| compound | functional | length of the newly formed Rh–O bond in the first product [Å] | Mayer bond order between the newly bonded Rh and O atoms in the first product | Hirshfeld partial charge on the Rh atom of the first product [e] | length of the newly formed H–C bond in the second product [Å] | MBO(H–C) for the new bond in the second product |
|---|---|---|---|---|---|---|
| the gas-phase protolysis Rh(C2H4)2Cp + CH3CH2OH → Rh(CH3CH2O)(C2H4)2 + CpH | ωB97X-D3(BJ) | 1.96 | 0.63 | 0.35 | 1.11 | 0.92 |